{"formula": "Co3In2", "sg": "P4/mmm", "xc": "MACE-MPA-0 (machine-learned potential)", "bulk modulus B_0 [GPa]": 132}
{"formula": "PtCu", "sg": "P213", "xc": "r2SCAN meta-GGA", "bulk modulus B_0 [GPa]": 205}